{"formula": "the gas-phase insertion NbF5 + GeH2 → Nb(GeH2F)F4", "xc": "ωB97X-D3(BJ)", "remark": "the bond is only partly broken in the product", "Hirshfeld charge on the Nb in the product [e]": 0.95, "Hirshfeld charge on the Ge in the product [e]": 0.27}